Calculated properties

orthorhombic ordered Hf0.25Zr0.25Ti0.5NbGe in No. 38, +2% strain applied along the [100] axis by DFT-r2SCAN -> first-shell Ge bond distance (max.) 2.807 Å, mean transverse strain ε_trans -0.332 %
monoclinic Ge6Se5Te in No. 12, biaxial ε∥ = -2%, (010) plane by DFT-r2SCAN -> first-shell Ge bond distance (max.) 3.090 Å
orthorhombic C5GeSi4Sn2 in No. 25, at a pressure of 10 GPa by DFT-r2SCAN -> first-shell Ge bond distance (max.) 2.413 Å, volume change -5.935 %
orthorhombic GeSi7Sn6 in No. 44 by DFT-r2SCAN -> first-shell Ge bond distance (max.) 2.619 Å
monoclinic iron cobalt germanide (FeCo2Ge4) in No. 12, biaxial ε∥ = +0.8%, (001) plane by DFT-PBEsol -> first-shell Ge bond distance (max.) 2.459 Å, strain perpendicular to the (001) plane -0.590 %
LaY3Ge2Mo2O16 in C2, +3% biaxial strain in the (010) plane by DFT-r2SCAN -> first-shell Ge bond distance (max.) 1.805 Å, strain perpendicular to the (010) plane -2.342 %
orthorhombic strontium gold germanide (SrAuGe2) in No. 63, biaxial ε∥ = +1%, (001) plane by DFT-r2SCAN -> first-shell Ge bond distance (max.) 2.700 Å, strain perpendicular to the (001) plane -1.572 %
monoclinic CoGe2Ir2PtSi6 in No. 6, biaxial ε∥ = -3%, (001) plane by DFT-r2SCAN -> first-shell Ge bond distance (max.) 3.169 Å, strain perpendicular to the (001) plane 4.866 %
wurtzite-stannite Cu2GeHgS4 in No. 31, at a pressure of 12 GPa by DFT-HSE06 -> first-shell Ge bond distance (max.) 2.174 Å, volume change -11.76 %
orthorhombic ClGeH3 in No. 36, at a pressure of 2 GPa by HSE06+D3 -> first-shell Ge bond distance (max.) 1.509 Å, volume change -17.07 %
orthorhombic yttrium platinum aluminum germanide (YPtAlGe) in No. 63, biaxial ε∥ = -1.5%, (001) plane by DFT-r2SCAN -> first-shell Ge bond distance (max.) 2.479 Å
monoclinic calcium copper germanide (Ca2CuGe2) in No. 12, -1% strain applied along the [100] axis by DFT-r2SCAN -> first-shell Ge bond distance (max.) 3.240 Å, mean transverse strain ε_trans 0.209 %